Computed values

PBEsol gives Hf3Zr2C2 [P3m1] a ρ × λ of 23.6 10⁻¹⁶ Ω m², a ρλ along the best axis of 16.7 10⁻¹⁶ Ω m², a resistivity–mean free path product along the least favorable axis of 137.6 10⁻¹⁶ Ω m², a current spin polarisation (positive for majority spin) of 0.00 % and an intermediate-to-minimum plasma frequency ratio of 3.3.
r²SCAN+rVV10 predicts that TlYTe4 [#129] has an E_f of -0.79 eV atom⁻¹.